Relaxed structures from a DFT study of SiH2I2 adsorbed on Ni/Si-terminated NiSi(111) precovered with 1.9 Me-amd per nm²

They can include metastable forms and reference structures, such as a clean host or a free molecule. Learned potentials proposed many of the starting structures, and made any amorphous part.

A slab (C12H29I2N6Ni56Si65), relaxed in rev-vdW-DF2 with the first 68 atoms held:
170
Lattice="12.7812 0 0 -2.3901 12.0786 0 0 0 27.5" pbc="T T F"
Si 12.391 1.375 6
Si 5.402 4.395 6
Si 11.195 7.415 6
Si 4.207 10.434 6
Ni 7.761 0.351 6.214
Ni 0.773 3.371 6.214
Ni 6.566 6.391 6.214
Ni -0.422 9.41 6.214
Si 2.795 2.331 6.349
Si 8.588 5.351 6.349
Si 1.6 8.37 6.349
Si 7.393 11.39 6.349
Si 8.068 2.721 6.425
Si 1.08 5.741 6.425
Si 6.873 8.76 6.425
Si -0.115 11.78 6.425
Ni 10.09 1.681 6.56
Ni 3.102 4.701 6.56
Ni 8.895 7.721 6.56
Ni 1.907 10.74 6.56
Si 5.46 0.657 6.774
Si 11.253 3.677 6.774
Si 4.265 6.697 6.774
Si 10.058 9.716 6.774
Ni 4.741 2.824 7.511
Ni 10.534 5.844 7.511
Ni 3.546 8.863 7.511
Ni 9.339 11.883 7.511
Ni 1.213 1.257 7.78
Ni 7.007 4.277 7.78
Ni 0.018 7.296 7.78
Ni 5.811 10.316 7.78
Si 7.483 0.404 8.517
Si 0.494 3.424 8.517
Si 6.288 6.443 8.517
Si -0.701 9.463 8.517
Ni 8.646 2.4 8.731
Ni 1.658 5.42 8.731
Ni 7.451 8.439 8.731
Ni 0.463 11.459 8.731
Si 10.668 1.36 8.866
Si 3.16 1.75 8.942
Si 3.68 4.379 8.866
Si 8.953 4.77 8.942
Si 9.473 7.399 8.866
Si 1.965 7.789 8.942
Si 2.485 10.419 8.866
Si 7.758 10.809 8.942
Ni 5.182 0.71 9.077
Ni 10.975 3.73 9.077
Ni 3.987 6.749 9.077
Ni 9.78 9.769 9.077
Si 6.345 2.706 9.291
Si -0.643 5.725 9.291
Si 5.15 8.745 9.291
Si -1.838 11.765 9.291
Ni -0.167 1.853 10.028
Ni 5.627 4.873 10.028
Ni -1.362 7.892 10.028
Ni 4.432 10.912 10.028
Ni 9.087 0.286 10.296
Ni 2.099 3.305 10.296
Ni 7.892 6.325 10.296
Ni 0.903 9.345 10.296
Si 8.368 2.453 11.033
Si 1.38 5.472 11.033
Si 7.173 8.492 11.033
Si 0.185 11.512 11.033
Ni 9.536 4.45 11.232
Ni 8.34 10.504 11.238
Ni 3.731 1.453 11.272
Ni 2.564 7.472 11.262
Si 5.752 0.369 11.418
Si 11.069 0.753 11.45
Si 11.554 3.379 11.416
Si 4.045 3.819 11.449
Si 4.579 6.425 11.403
Si 10.325 9.424 11.391
Si 9.84 6.791 11.458
Si 2.856 9.829 11.477
Ni 6.075 2.747 11.622
Ni -0.915 5.73 11.55
Ni 4.868 8.781 11.567
Ni -2.087 11.764 11.583
Si 1.425 1.737 11.733
Si 0.285 7.728 11.69
Si 6.058 10.769 11.717
Si 7.241 4.752 11.832
Ni 7.675 0.9 12.59
Ni -0.54 9.916 12.58
Ni 0.66 3.952 12.663
Ni 6.424 6.967 12.735
Ni 9.93 2.271 12.786
Ni 8.753 8.32 12.839
Ni 1.731 11.386 12.806
Ni 2.98 5.359 12.894
Si 3.339 1.352 13.622
Si 9.336 4.337 13.618
Si 7.997 10.372 13.61
Ni 11.621 0.324 13.666
Ni 4.488 3.441 13.686
Ni 10.431 6.389 13.69
Si 2.278 7.436 13.663
Ni 3.357 9.509 13.74
Ni -0.067 7.63 13.82
Ni 1.017 1.648 13.888
Si 10.711 8.695 13.948
Ni 5.632 10.745 13.854
Si 6.358 2.199 14.013
Si 11.811 2.725 13.955
Si -1.372 11.509 14.047
Si 3.651 11.844 14.025
Ni 6.875 4.681 14.082
Si -0.296 5.4 14.138
Si 4.841 5.848 14.103
Si 5.42 8.534 14.093
Si 9.385 0.503 14.153
Si 2.268 3.586 14.22
Si 8.23 6.563 14.211
Si 1.107 9.646 14.185
N 10.8 9.391 15.558
H 6.641 4.832 15.657
N 0.4 10.007 15.744
C -0.994 10.489 15.735
N 4.669 6.214 15.947
N 5.716 8.285 15.929
Si 7.224 3.333 15.963
N 1.751 3.554 16.011
N 0.134 5.259 15.958
H 6.969 9.944 16.037
H 4.162 4.217 16.132
H -0.583 7.209 16.183
H 3.254 2.111 16.284
H 9.231 8.219 16.278
C 0.797 4.295 16.605
C 5.147 7.28 16.594
C 9.875 9.045 16.622
I 9.225 0.899 16.698
C 6.321 9.367 16.704
C 4.201 5.106 16.772
C -0.538 6.284 16.776
H 2.026 9.225 16.792
C 2.441 2.574 16.86
H 9.222 9.892 16.901
H -2.24 11.873 16.855
H 6.188 2.989 17
H 11.211 5.998 17.032
C 1.059 9.708 17.006
C -1.294 11.322 16.972
H 5.566 10.065 17.102
H -0.479 12.04 17.106
H 1.753 1.786 17.18
H 3.195 5.305 17.172
H 10.398 8.696 17.531
H 6.937 8.971 17.524
H 4.899 4.888 17.593
H 0.464 9.02 17.636
H 1.27 10.617 17.598
I 8.812 4.579 17.663
H 0.038 6.493 17.69
H 2.876 3.051 17.751
H -1.356 10.713 17.888
C 0.441 3.999 18.04
C 5.019 7.352 18.093
H 0.379 2.913 18.19
H -0.533 4.424 18.297
H 4.098 6.865 18.432
H 5.007 8.389 18.439
H 5.868 6.838 18.576
H 1.196 4.384 18.747

A slab (C12H29I2N6Ni56Si65), relaxed in rev-vdW-DF2 with the first 68 atoms held:
170
Lattice="12.7812 0 0 -2.3901 12.0786 0 0 0 27.5" pbc="T T F"
Si 12.391 1.375 6
Si 5.402 4.395 6
Si 11.195 7.415 6
Si 4.207 10.434 6
Ni 7.761 0.351 6.214
Ni 0.773 3.371 6.214
Ni 6.566 6.391 6.214
Ni -0.422 9.41 6.214
Si 2.795 2.331 6.349
Si 8.588 5.351 6.349
Si 1.6 8.37 6.349
Si 7.393 11.39 6.349
Si 8.068 2.721 6.425
Si 1.08 5.741 6.425
Si 6.873 8.76 6.425
Si -0.115 11.78 6.425
Ni 10.09 1.681 6.56
Ni 3.102 4.701 6.56
Ni 8.895 7.721 6.56
Ni 1.907 10.74 6.56
Si 5.46 0.657 6.774
Si 11.253 3.677 6.774
Si 4.265 6.697 6.774
Si 10.058 9.716 6.774
Ni 4.741 2.824 7.511
Ni 10.534 5.844 7.511
Ni 3.546 8.863 7.511
Ni 9.339 11.883 7.511
Ni 1.213 1.257 7.78
Ni 7.007 4.277 7.78
Ni 0.018 7.296 7.78
Ni 5.811 10.316 7.78
Si 7.483 0.404 8.517
Si 0.494 3.424 8.517
Si 6.288 6.443 8.517
Si -0.701 9.463 8.517
Ni 8.646 2.4 8.731
Ni 1.658 5.42 8.731
Ni 7.451 8.439 8.731
Ni 0.463 11.459 8.731
Si 10.668 1.36 8.866
Si 3.16 1.75 8.942
Si 3.68 4.379 8.866
Si 8.953 4.77 8.942
Si 9.473 7.399 8.866
Si 1.965 7.789 8.942
Si 2.485 10.419 8.866
Si 7.758 10.809 8.942
Ni 5.182 0.71 9.077
Ni 10.975 3.73 9.077
Ni 3.987 6.749 9.077
Ni 9.78 9.769 9.077
Si 6.345 2.706 9.291
Si -0.643 5.725 9.291
Si 5.15 8.745 9.291
Si -1.838 11.765 9.291
Ni -0.167 1.853 10.028
Ni 5.627 4.873 10.028
Ni -1.362 7.892 10.028
Ni 4.432 10.912 10.028
Ni 9.087 0.286 10.296
Ni 2.099 3.305 10.296
Ni 7.892 6.325 10.296
Ni 0.903 9.345 10.296
Si 8.368 2.453 11.033
Si 1.38 5.472 11.033
Si 7.173 8.492 11.033
Si 0.185 11.512 11.033
Ni 3.739 1.452 11.241
Ni 8.331 10.479 11.213
Ni 9.501 4.464 11.256
Ni 2.542 7.492 11.288
Si 5.761 0.384 11.41
Si 11.499 3.389 11.408
Si 4.575 6.419 11.407
Si 10.386 9.448 11.405
Si 2.859 9.854 11.397
Si 11.01 0.777 11.476
Ni 6.035 2.728 11.533
Si 4.04 3.81 11.462
Si 9.852 6.806 11.463
Ni -0.909 5.736 11.586
Ni 4.89 8.777 11.574
Ni -2.123 11.802 11.582
Si 1.467 1.702 11.73
Si 0.239 7.771 11.764
Si 6.033 10.812 11.794
Si 7.217 4.748 11.899
Ni 0.644 3.879 12.585
Ni 6.52 6.951 12.624
Ni -0.465 9.98 12.599
Ni 7.585 0.921 12.737
Ni 2.917 5.343 12.829
Ni 8.784 8.4 12.804
Ni 1.773 11.41 12.774
Ni 9.916 2.323 12.873
Si 3.409 1.373 13.638
Si 9.282 4.451 13.634
Ni 3.356 9.407 13.566
Si 7.964 10.413 13.585
Ni 11.475 0.419 13.697
Ni 4.471 3.469 13.713
Ni 10.486 6.492 13.686
Si 2.175 7.386 13.672
Si 6.577 2.645 13.791
Ni 1.076 1.503 13.872
Si 4.857 5.86 13.934
Si 5.328 8.427 13.937
Si 11.894 2.683 13.998
Si -0.133 5.566 14.007
Ni -0.078 7.81 13.965
Si 10.724 8.877 13.968
Ni 5.619 10.685 13.976
Si -1.797 11.36 13.988
Si 3.547 11.653 14.13
Si 2.226 3.612 14.244
Ni 6.937 4.879 14.21
Si 8.271 6.747 14.248
Si 1.23 9.744 14.235
Si 9.296 0.491 14.289
N 11.928 3.466 15.575
C 0.132 4.573 15.717
N 1.516 4.055 15.801
H 8.849 9.034 15.949
N 3.021 11.867 15.913
N 8.175 7.057 16.035
N 1.186 10.355 15.974
H 7.207 0.841 16.142
N 6.992 5.091 16.196
H 10.345 2.341 16.337
H -0.201 8.826 16.291
H 5.596 3.57 16.409
H 10.07 4.099 16.432
C 10.844 3.306 16.526
C 1.971 11.3 16.534
C 6.317 0.598 16.739
C 8.8 8.212 16.676
H 4.023 9.76 16.734
H 11.553 5.886 16.777
C 7.639 6.063 16.797
H 6.08 8.374 16.798
C 0.173 9.712 16.827
H 2.832 2.829 16.882
C -0.202 5.501 16.882
H 0.48 6.362 16.86
H 5.842 1.537 17.047
C 1.823 3.257 16.989
C 6.369 4.064 17.015
H 9.829 7.995 17.015
H -0.69 10.376 17.01
H 1.107 2.421 17.117
H 7.107 3.301 17.323
I 3.393 6.64 17.366
Si 4.765 8.675 17.406
H 8.204 8.565 17.53
H 6.651 0.044 17.63
H 11.213 3.298 17.564
H 0.603 9.379 17.783
H 1.814 3.87 17.906
H 5.884 4.478 17.913
H -0.111 5.009 17.864
C 1.659 11.723 17.948
H 4.38 0.67 18.138
H 0.582 11.675 18.14
C 7.833 6.098 18.292
H 8.759 6.62 18.558
H 7.884 5.082 18.699
H 2.163 11.069 18.68
H 7.001 6.619 18.795
I 5.194 9.443 19.746

A slab (C12H29I2N6Ni56Si65), relaxed in rev-vdW-DF2 with the first 68 atoms held:
170
Lattice="12.7812 0 0 -2.3901 12.0786 0 0 0 27.5" pbc="T T F"
Si 12.391 1.375 6
Si 5.402 4.395 6
Si 11.195 7.415 6
Si 4.207 10.434 6
Ni 7.761 0.351 6.214
Ni 0.773 3.371 6.214
Ni 6.566 6.391 6.214
Ni -0.422 9.41 6.214
Si 2.795 2.331 6.349
Si 8.588 5.351 6.349
Si 1.6 8.37 6.349
Si 7.393 11.39 6.349
Si 8.068 2.721 6.425
Si 1.08 5.741 6.425
Si 6.873 8.76 6.425
Si -0.115 11.78 6.425
Ni 10.09 1.681 6.56
Ni 3.102 4.701 6.56
Ni 8.895 7.721 6.56
Ni 1.907 10.74 6.56
Si 5.46 0.657 6.774
Si 11.253 3.677 6.774
Si 4.265 6.697 6.774
Si 10.058 9.716 6.774
Ni 4.741 2.824 7.511
Ni 10.534 5.844 7.511
Ni 3.546 8.863 7.511
Ni 9.339 11.883 7.511
Ni 1.213 1.257 7.78
Ni 7.007 4.277 7.78
Ni 0.018 7.296 7.78
Ni 5.811 10.316 7.78
Si 7.483 0.404 8.517
Si 0.494 3.424 8.517
Si 6.288 6.443 8.517
Si -0.701 9.463 8.517
Ni 8.646 2.4 8.731
Ni 1.658 5.42 8.731
Ni 7.451 8.439 8.731
Ni 0.463 11.459 8.731
Si 10.668 1.36 8.866
Si 3.16 1.75 8.942
Si 3.68 4.379 8.866
Si 8.953 4.77 8.942
Si 9.473 7.399 8.866
Si 1.965 7.789 8.942
Si 2.485 10.419 8.866
Si 7.758 10.809 8.942
Ni 5.182 0.71 9.077
Ni 10.975 3.73 9.077
Ni 3.987 6.749 9.077
Ni 9.78 9.769 9.077
Si 6.345 2.706 9.291
Si -0.643 5.725 9.291
Si 5.15 8.745 9.291
Si -1.838 11.765 9.291
Ni -0.167 1.853 10.028
Ni 5.627 4.873 10.028
Ni -1.362 7.892 10.028
Ni 4.432 10.912 10.028
Ni 9.087 0.286 10.296
Ni 2.099 3.305 10.296
Ni 7.892 6.325 10.296
Ni 0.903 9.345 10.296
Si 8.368 2.453 11.033
Si 1.38 5.472 11.033
Si 7.173 8.492 11.033
Si 0.185 11.512 11.033
Ni 3.75 1.449 11.251
Ni 9.499 4.47 11.288
Ni 2.543 7.464 11.273
Ni 8.338 10.506 11.25
Si 5.719 0.355 11.408
Si 11.515 3.4 11.406
Si 4.554 6.389 11.425
Si 10.352 9.437 11.406
Si 11.007 0.809 11.481
Si 4.074 3.775 11.471
Ni -0.96 5.758 11.524
Si 9.819 6.84 11.456
Si 2.854 9.808 11.455
Ni 6.082 2.715 11.6
Ni 4.883 8.748 11.552
Ni -2.137 11.817 11.593
Si 1.485 1.689 11.709
Si 6.064 10.759 11.71
Si 7.205 4.765 11.768
Si 0.24 7.751 11.794
Ni -0.489 9.929 12.54
Ni 7.622 0.867 12.58
Ni 0.646 3.887 12.611
Ni 6.442 6.975 12.679
Ni 2.912 5.241 12.824
Ni 8.747 8.401 12.841
Ni 9.982 2.396 12.914
Ni 1.769 11.323 12.859
Ni 11.442 0.443 13.727
Si 3.405 1.282 13.661
Ni 4.542 3.34 13.725
Si 9.13 4.407 13.684
Ni 10.301 6.466 13.675
Si 2.237 7.304 13.664
Ni 3.394 9.376 13.683
Si 7.985 10.445 13.66
Ni 1.061 1.426 13.832
Si -0.414 5.536 13.77
Ni 5.67 10.593 13.84
Ni 6.816 4.718 13.944
Si 4.808 5.739 13.945
Si 6.755 2.484 14.033
Ni -0.117 7.722 14.024
Si 10.696 8.842 13.987
Si -1.852 11.308 13.953
Si 3.704 11.697 14.002
Si 12.004 2.718 14.094
Si 9.214 0.603 14.2
Si 2.221 3.428 14.203
Si 8.077 6.678 14.242
Si 5.395 8.354 14.164
Si 1.186 9.546 14.183
N 6.15 0.371 15.601
C 7.125 1.494 15.727
N 8.509 0.984 15.766
N -0.619 3.324 15.86
N 1.7 3.863 15.921
H 0.033 10.736 15.863
N 7.868 7.103 16.027
N 5.724 8.101 16.019
H 10.213 2.574 16.066
H 3.746 4.151 16.234
H 9.906 6.657 16.182
H 3.916 9.145 16.166
H 4.27 0.964 16.447
H 2.228 11.294 16.412
C 0.463 3.84 16.47
C 5.076 0.206 16.562
C 10.915 3.204 16.628
C 2.801 4.387 16.744
C 6.771 7.573 16.66
H 10.434 4.186 16.77
H 2.741 5.485 16.847
C 4.603 8.603 16.832
H 10.76 9.618 16.833
H 7.499 11.878 16.814
C 6.842 2.407 16.917
H 5.829 2.828 16.85
H 7.556 3.245 16.89
C 9.042 6.774 16.853
C 8.905 0.267 16.975
Si -0.794 10.421 17.074
H 5.789 11.548 17.228
H 4.034 7.778 17.293
H 8.906 5.828 17.405
H 5.445 0.245 17.599
H 11.092 2.729 17.605
H 9.272 7.583 17.562
H 4.945 9.297 17.614
H 2.818 3.92 17.74
H 8.995 0.944 17.843
C 0.305 4.471 17.829
H 6.942 1.892 17.887
H 0.84 5.43 17.861
H -0.742 4.668 18.069
I 0.936 0.444 18.241
C 6.724 7.491 18.165
H 5.706 7.281 18.511
H 0.724 3.829 18.622
H 7.382 6.708 18.55
H 7.033 8.448 18.619
I 0.663 9.032 18.558

A slab (C12H29I2N6Ni56Si65), relaxed in rev-vdW-DF2 with the first 68 atoms held:
170
Lattice="12.7812 0 0 -2.3901 12.0786 0 0 0 27.5" pbc="T T F"
Si 12.391 1.375 6
Si 5.402 4.395 6
Si 11.195 7.415 6
Si 4.207 10.434 6
Ni 7.761 0.351 6.214
Ni 0.773 3.371 6.214
Ni 6.566 6.391 6.214
Ni -0.422 9.41 6.214
Si 2.795 2.331 6.349
Si 8.588 5.351 6.349
Si 1.6 8.37 6.349
Si 7.393 11.39 6.349
Si 8.068 2.721 6.425
Si 1.08 5.741 6.425
Si 6.873 8.76 6.425
Si -0.115 11.78 6.425
Ni 10.09 1.681 6.56
Ni 3.102 4.701 6.56
Ni 8.895 7.721 6.56
Ni 1.907 10.74 6.56
Si 5.46 0.657 6.774
Si 11.253 3.677 6.774
Si 4.265 6.697 6.774
Si 10.058 9.716 6.774
Ni 4.741 2.824 7.511
Ni 10.534 5.844 7.511
Ni 3.546 8.863 7.511
Ni 9.339 11.883 7.511
Ni 1.213 1.257 7.78
Ni 7.007 4.277 7.78
Ni 0.018 7.296 7.78
Ni 5.811 10.316 7.78
Si 7.483 0.404 8.517
Si 0.494 3.424 8.517
Si 6.288 6.443 8.517
Si -0.701 9.463 8.517
Ni 8.646 2.4 8.731
Ni 1.658 5.42 8.731
Ni 7.451 8.439 8.731
Ni 0.463 11.459 8.731
Si 10.668 1.36 8.866
Si 3.16 1.75 8.942
Si 3.68 4.379 8.866
Si 8.953 4.77 8.942
Si 9.473 7.399 8.866
Si 1.965 7.789 8.942
Si 2.485 10.419 8.866
Si 7.758 10.809 8.942
Ni 5.182 0.71 9.077
Ni 10.975 3.73 9.077
Ni 3.987 6.749 9.077
Ni 9.78 9.769 9.077
Si 6.345 2.706 9.291
Si -0.643 5.725 9.291
Si 5.15 8.745 9.291
Si -1.838 11.765 9.291
Ni -0.167 1.853 10.028
Ni 5.627 4.873 10.028
Ni -1.362 7.892 10.028
Ni 4.432 10.912 10.028
Ni 9.087 0.286 10.296
Ni 2.099 3.305 10.296
Ni 7.892 6.325 10.296
Ni 0.903 9.345 10.296
Si 8.368 2.453 11.033
Si 1.38 5.472 11.033
Si 7.173 8.492 11.033
Si 0.185 11.512 11.033
Ni 9.537 4.46 11.248
Ni 2.537 7.459 11.23
Ni 3.739 1.449 11.261
Ni 8.339 10.499 11.251
Si 5.709 0.349 11.408
Si 11.019 0.792 11.443
Si 11.53 3.397 11.407
Si 4.526 6.388 11.416
Si 10.35 9.415 11.412
Si 4.052 3.777 11.467
Si 9.851 6.798 11.503
Si 2.851 9.802 11.479
Ni 6.071 2.709 11.582
Ni -0.906 5.747 11.609
Ni 4.884 8.74 11.57
Ni -2.141 11.79 11.568
Si 1.472 1.696 11.739
Si 7.269 4.724 11.724
Si 6.063 10.763 11.712
Si 0.248 7.775 11.77
Ni -0.498 9.947 12.548
Ni 7.609 0.87 12.575
Ni 0.66 3.871 12.579
Ni 6.443 6.901 12.571
Ni 9.934 2.343 12.832
Ni 2.939 5.296 12.843
Ni 8.742 8.376 12.829
Ni 1.757 11.333 12.861
Si 9.185 4.397 13.649
Si 2.193 7.34 13.626
Si 7.959 10.417 13.646
Ni 11.426 0.408 13.681
Si 3.38 1.307 13.672
Ni 4.551 3.349 13.705
Ni 3.423 9.377 13.695
Ni 10.377 6.445 13.75
Ni 5.665 10.698 13.848
Ni 1.04 1.48 13.867
Ni 6.866 4.67 13.856
Si -1.827 11.336 13.92
Si 6.745 2.469 14.026
Si 11.886 2.682 14.011
Si -0.117 5.542 14.017
Si 4.855 5.668 14.045
Ni -0.136 7.761 13.95
Si 5.611 8.497 14.008
Si 10.67 8.84 14.012
Si 3.667 11.704 14.022
Si 9.22 0.637 14.206
Si 2.282 3.537 14.212
Si 8.102 6.653 14.208
Si 1.197 9.558 14.218
N 6.128 0.382 15.613
N 11.953 3.488 15.575
N 4.925 6.503 15.604
C 7.112 1.495 15.725
C 0.21 4.549 15.708
N 7.327 6.975 15.749
C 5.977 7.559 15.71
N 8.492 0.976 15.763
N 1.566 3.969 15.754
H 10.217 2.554 16.267
H 3.144 5.652 16.284
H -0.269 10.779 16.282
H 2.207 11.308 16.438
H 4.267 0.98 16.485
C 3.806 6.495 16.534
H 3.197 7.42 16.471
C 5.067 0.215 16.587
C 10.888 3.375 16.557
H 10.271 4.294 16.609
H 5.839 2.88 16.815
H -0.999 6 16.788
H 4.799 9.048 16.777
H 7.488 11.895 16.836
H 0.385 0.424 16.875
C 6.838 2.426 16.903
H 2.902 2.783 16.857
H 7.58 3.238 16.887
C -0.034 5.483 16.891
H 8.681 5.818 16.855
H 0.749 6.256 16.9
C 5.756 8.516 16.879
H 6.562 9.265 16.868
C 8.917 0.327 17.001
C 1.95 3.317 17.003
C 7.727 6.346 17.002
H 1.193 2.58 17.328
H 6.97 5.613 17.34
Si -1.277 11.27 17.273
H 5.791 11.649 17.33
H 5.448 0.249 17.618
H 11.282 3.166 17.566
H 4.147 6.374 17.575
I 9.846 9.478 17.62
H 9.06 1.055 17.819
H 2.099 4.045 17.819
H 7.874 7.086 17.808
H 6.905 1.915 17.877
H -0.02 4.959 17.86
H 5.768 8.007 17.857
I -0.071 11.774 19.378

A slab (C12H29I2N6Ni56Si65), relaxed in rev-vdW-DF2 with the first 68 atoms held:
170
Lattice="12.7812 0 0 -2.3901 12.0786 0 0 0 27.5" pbc="T T F"
Si 12.391 1.375 6
Si 5.402 4.395 6
Si 11.195 7.415 6
Si 4.207 10.434 6
Ni 7.761 0.351 6.214
Ni 0.773 3.371 6.214
Ni 6.566 6.391 6.214
Ni -0.422 9.41 6.214
Si 2.795 2.331 6.349
Si 8.588 5.351 6.349
Si 1.6 8.37 6.349
Si 7.393 11.39 6.349
Si 8.068 2.721 6.425
Si 1.08 5.741 6.425
Si 6.873 8.76 6.425
Si -0.115 11.78 6.425
Ni 10.09 1.681 6.56
Ni 3.102 4.701 6.56
Ni 8.895 7.721 6.56
Ni 1.907 10.74 6.56
Si 5.46 0.657 6.774
Si 11.253 3.677 6.774
Si 4.265 6.697 6.774
Si 10.058 9.716 6.774
Ni 4.741 2.824 7.511
Ni 10.534 5.844 7.511
Ni 3.546 8.863 7.511
Ni 9.339 11.883 7.511
Ni 1.213 1.257 7.78
Ni 7.007 4.277 7.78
Ni 0.018 7.296 7.78
Ni 5.811 10.316 7.78
Si 7.483 0.404 8.517
Si 0.494 3.424 8.517
Si 6.288 6.443 8.517
Si -0.701 9.463 8.517
Ni 8.646 2.4 8.731
Ni 1.658 5.42 8.731
Ni 7.451 8.439 8.731
Ni 0.463 11.459 8.731
Si 10.668 1.36 8.866
Si 3.16 1.75 8.942
Si 3.68 4.379 8.866
Si 8.953 4.77 8.942
Si 9.473 7.399 8.866
Si 1.965 7.789 8.942
Si 2.485 10.419 8.866
Si 7.758 10.809 8.942
Ni 5.182 0.71 9.077
Ni 10.975 3.73 9.077
Ni 3.987 6.749 9.077
Ni 9.78 9.769 9.077
Si 6.345 2.706 9.291
Si -0.643 5.725 9.291
Si 5.15 8.745 9.291
Si -1.838 11.765 9.291
Ni -0.167 1.853 10.028
Ni 5.627 4.873 10.028
Ni -1.362 7.892 10.028
Ni 4.432 10.912 10.028
Ni 9.087 0.286 10.296
Ni 2.099 3.305 10.296
Ni 7.892 6.325 10.296
Ni 0.903 9.345 10.296
Si 8.368 2.453 11.033
Si 1.38 5.472 11.033
Si 7.173 8.492 11.033
Si 0.185 11.512 11.033
Ni 3.729 1.453 11.246
Ni 9.54 4.47 11.245
Ni 8.316 10.475 11.241
Ni 2.526 7.491 11.282
Si 5.744 0.385 11.393
Si 11.519 3.385 11.41
Si 4.534 6.413 11.416
Si 10.343 9.414 11.438
Si 2.847 9.859 11.424
Si 11.016 0.764 11.467
Si 4.023 3.824 11.479
Si 9.853 6.808 11.498
Ni 4.851 8.772 11.52
Ni 6.045 2.753 11.591
Ni -0.914 5.744 11.603
Ni -2.125 11.78 11.585
Si 1.45 1.702 11.73
Si 7.276 4.714 11.709
Si 0.234 7.77 11.761
Si 6.017 10.798 11.813
Ni 7.661 0.894 12.554
Ni 0.645 3.889 12.588
Ni 6.45 6.914 12.616
Ni -0.494 9.961 12.609
Ni 1.774 11.406 12.799
Ni 9.945 2.307 12.861
Ni 2.99 5.392 12.909
Ni 8.721 8.326 12.866
Si 3.383 1.353 13.635
Ni 3.386 9.437 13.603
Si 7.944 10.399 13.625
Ni 11.476 0.402 13.695
Ni 4.451 3.44 13.733
Si 9.222 4.35 13.654
Si 2.159 7.409 13.666
Si 5.498 8.627 13.75
Ni 6.858 4.431 13.826
Ni 10.354 6.424 13.754
Ni 1.064 1.48 13.877
Si 6.316 2.214 13.909
Ni -0.127 7.783 13.948
Si 11.897 2.677 14.01
Si -0.185 5.551 14.031
Si 10.656 8.834 13.998
Ni 5.586 10.817 14.032
Si -1.807 11.332 13.992
Si 5.012 5.716 14.072
Si 2.224 3.604 14.212
Si 8.023 6.454 14.191
Si 1.219 9.708 14.228
Si 9.288 0.56 14.264
Si 3.486 11.724 14.264
N 11.933 3.459 15.596
C 0.157 4.553 15.73
N 1.528 4.011 15.775
N 5.147 6.392 15.819
N 7.492 6.82 15.921
N 1.127 10.255 15.986
N 2.885 11.843 16.037
H 3.167 5.737 16.052
H 10.221 2.482 16.281
H 9.544 6.872 16.304
H -0.127 8.609 16.285
H 7.064 0.775 16.414
H 10.119 4.249 16.414
C 6.242 6.879 16.435
C 10.81 3.384 16.51
C 3.877 6.405 16.56
H 3.435 7.418 16.576
C 1.815 11.252 16.584
H 7.865 10.579 16.714
H 2.869 2.785 16.818
H -1.078 5.956 16.846
C 8.616 7.215 16.786
C 0.116 9.556 16.792
H 11.841 0.426 16.909
C 6.07 0.673 16.873
H 5.619 1.679 16.935
C -0.098 5.464 16.927
H 0.672 6.251 16.935
H 8.691 8.31 16.889
H -0.821 10.132 16.869
C 1.892 3.268 16.978
H 1.152 2.475 17.209
H 11.14 3.314 17.56
H 4.009 6.042 17.59
Si 8.564 11.54 17.609
H 8.546 6.755 17.782
C 6.065 7.541 17.779
H 5.098 8.055 17.828
H 0.488 9.325 17.801
H 6.215 0.265 17.883
H 1.983 3.93 17.857
H -0.058 4.928 17.89
C 1.342 11.72 17.938
H 6.849 8.282 17.96
H 0.251 11.635 18.018
H 4.005 0.689 18.106
H 6.099 6.807 18.601
H 1.782 11.122 18.754
I 9.29 0.693 18.958
I 9.935 10.216 19.22
